1. Cu₃TiS₄ (space group P4̄3m, No. 215): HSE06 hybrid DFT calculated VBM–CBM gap 0.0 eV
2. BaMgWF₇ (space group P2₁/c, No. 14): HSE06 hybrid DFT calculated lowest direct bandgap 3.96 eV
3. Co2NiPt (space group I-4m2): r2SCAN meta-GGA reflectance dip wavelength 600 nm, dip reflectance 64 %
4. RhPd₄Pt₅ (space group P4/mmm, No. 123): r2SCAN meta-GGA volume-normalized absorption cross section of a small nanosphere in water (400–700 nm) 11 μm²/μm³, volume-normalized absorption cross section of a small nanosphere in water (700–1350 nm) 2.1 μm²/μm³
5. Ag₂SiF₇ (space group C2/c, No. 15): HSE06 hybrid DFT calculated VBM–CBM gap 1.3 eV
6. CaPt2Si (space group Pnma): r2SCAN meta-GGA Ca 3d partial density of states at the Fermi level per eV per Ca atom 0.21, Pt 5d partial density of states at the Fermi level per eV per Pt atom 0.20, Si 3p partial density of states at the Fermi level per eV per Si atom 0.33
7. LiCuGa₂Se₄ (space group I4̄2m, No. 121): r2SCAN + spin-orbit coupling split-off energy Δso 0.15 eV, valence-band spin splitting 0.00 meV, valence-band spin-splitting coefficient α 0.10 eV Å, conduction-band spin splitting 0.00 meV, spin-splitting coefficient αCB 0.16 eV Å
8. Sc₄CoCu₂Zn (space group R3̄m, No. 166): r2SCAN meta-GGA minimum scandium–cobalt bond distance d_min 2.71 Å, minimum scandium–copper bond distance d_min 2.74 Å, minimum scandium–zinc bond distance d_min 2.84 Å
9. Na₂Pa₂HfSe₆ (space group C2/m, No. 12): r2SCAN+rVV10 V/N 26 A^3/atom
10. C₁₄H₇NaO₈ (space group P1̄, No. 2): r2SCAN+rVV10 B0 23 GPa
11. HgBeSe₂ (space group I4̄2d, No. 122): HSE06 hybrid DFT calculated lowest direct bandgap 1.86 eV, calculated energy gap including spin-orbit interaction 1.76 eV, calculated minimum vertical band gap in the presence of SOC 1.76 eV
12. Sr₆Pd₂Pt (space group Pnnm, No. 58): r2SCAN meta-GGA mean atoms-in-molecules (AIM) basin volume for Sr 31.3 Å^3, mean atoms-in-molecules (AIM) basin volume for Pd 55.2 Å^3, mean atoms-in-molecules (AIM) basin volume for Pt 50.9 Å^3